Calculated properties

Formula & Space group & Case & Functional & Remark & ω_max(Γ) [cm⁻¹] \\
\hline
RhAl3S6 & R-3 & +0.8% uniaxial strain along [0001] & r2SCAN & without LO-TO splitting & 397 \\
Rb4HCl3 & Cmmm & at 4 GPa & PBEsol & without LO-TO splitting & 616 \\